crystal & symmetry & case & theory & result \\
\hline
C4H8N2S2 & C2/c, monoclinic & P = 2 GPa & HSE06+D3 & largest S–ligand distance in the first coordination shell 1.837 Å; relative volume change -11.65 % \\
W2VSnS8 & Imm2, orthorhombic & - & r²SCAN+D3(BJ) & largest S–ligand distance in the first coordination shell 2.534 Å \\
ZrMo3S8 & Imm2, orthorhombic & biaxially strained by +2% in the (010) plane & r²SCAN+D3(BJ) & largest S–ligand distance in the first coordination shell 2.594 Å; out-of-plane strain ε⊥ for the (010) orientation -0.726 % \\
La2YIn3S6 & C2/m, monoclinic & biaxially strained by +2.25% in the (010) plane & HSE & largest S–ligand distance in the first coordination shell 3.416 Å; out-of-plane strain ε⊥ for the (010) orientation -1.370 % \\